- AgCd2GaSe4 in I-42m: hybrid DFT (HSE06) calculated E_g 1.44 eV [expt.: AgCd2GaSe4 (phase not stated): band gap 1.74 eV (77 K, approximate value)]
- LiIn4Cl5 in I4/m: hybrid DFT (HSE06) calculated E_g 2.39 eV
- MnZn2 in I4/mmm: DFT (r2SCAN) calculated E_g 0.00 eV
- Li2GeF6 in P321: hybrid DFT (HSE06) calculated E_g 9.10 eV
- K2Ca3Br8 in C2/m: hybrid DFT (HSE06) calculated E_g 5.85 eV
- Ca3DyAs3 in Cc: r²SCAN+rVV10 (remark: 4f levels left out) calculated E_g 1.15 eV
- CsRbUCl6 in P-31c: r²SCAN+U calculated E_g 1.92 eV
- FrHgPo in Immm: hybrid DFT (HSE06) calculated E_g 0.37 eV
- Ba2GaIrO6 in Fm-3m: hybrid DFT (HSE06) calculated E_g 1.07 eV
- C17H12Cl2FeO in P-1: hybrid DFT (HSE06) calculated E_g 3.30 eV
- Na2LiLaBr6 in R3: r²SCAN+rVV10 calculated E_g 4.46 eV
- K4CdP2 in R-3m: GW (G0W0 from r²SCAN) calculated E_g 1.96 eV
- RbCdSbF6 in P3: hybrid DFT (HSE06) calculated E_g 5.36 eV
- TbTmS2Br2 in Pmm2: hybrid DFT (HSE06) (remark: 4f levels left out) calculated E_g 3.75 eV
- CoNb2(P2O7)3 in P2_1/c: hybrid DFT (HSE06) calculated E_g 2.45 eV
- GdBiSe3 in R3m: hybrid DFT (HSE06) calculated E_g 1.59 eV
- BiRh2O5 in Cmcm: hybrid DFT (HSE06) calculated E_g 0.00 eV
- Sr5Mg3 in P6_3/mcm: DFT (r2SCAN) calculated E_g 0.00 eV
- Nb2Pd9Zn in P4/mmm: DFT (r2SCAN) calculated E_g 0.00 eV
- CaAgSeBr in R-3m: hybrid DFT (HSE06) calculated E_g 2.63 eV
- RaGa2GeSe6 in P1: r²SCAN+rVV10 calculated E_g 2.29 eV
- WNi6Rh in I4/mmm: DFT (r2SCAN) calculated E_g 0.00 eV
- HoPSeS3 in P-1: hybrid DFT (HSE06) (remark: 4f levels left out) calculated E_g 2.42 eV
- Bi10Mo3O24 in C2: GW (G0W0 from r²SCAN) calculated E_g 4.26 eV
- Cs4Ce3PuSe8 in R-3m: hybrid DFT (HSE06) calculated E_g 2.40 eV
- Rb2PbSn2Se4 in C2/m: r²SCAN+rVV10 calculated E_g 0.92 eV
- PbEu2S3 in P-3m1: hybrid DFT (HSE06) calculated E_g 1.24 eV
- VTe5 in Cmcm: hybrid DFT (HSE06) calculated E_g 0.00 eV
- Ag6(TeO6)(O2) in R-3: hybrid DFT (HSE06) calculated E_g 0.67 eV
- Y3C in R-3m: DFT (r2SCAN) calculated E_g 0.00 eV
- ordered Cs0.5K0.5GaCl4 in R-3: hybrid DFT (HSE06) calculated E_g 6.23 eV
- Sr2Rh4Sn3As in P-4m2: DFT (r2SCAN) calculated E_g 0.00 eV